First-principles data

Formula	Case	Theory	Remark	Bond length Pt-H [Å]	Shortest bond length Pt-Pt [Å]	Longest bond length Pt-Pt [Å]	Bond length Pt-Si (to the adsorbate) [Å]
Pt(111) (clean surface)	surface Pt atom (bonded to H and 9 Pt, and to Si of the adsorbate; 0.1 Å above the adsorbate-free surface's top heavy atom) beside reacted SiH3(NiPr2) (split into C6H14NSi (on Pt) and 3 × H (on Pt)), surface concentration Γ = 0.94 nm⁻²	r2SCAN+rVV10	other products may be lower	1.86	2.81	2.89	2.31